PW91 run on Al5GaN6 (space group P31m) (remark: doubtful: it includes the strain energy of another functional's geometry) finished: formation energy = -1.25 eV/atom
DFT (PBE) run on Ag4AuBi intermetallic (space group C2) finished: formation energy = 0.03 eV/atom
DFT (PBEsol) run on Ge3SnSi2N8 (space group Pm) (remark: doubtful) finished: formation energy = -0.36 eV/atom
DFT (PBE) run on B27 TiSi finished: formation energy = -0.77 eV/atom; vs experiment: formation enthalpy = -39.2 kcal/mol, or -0.85 eV/atom (298 K)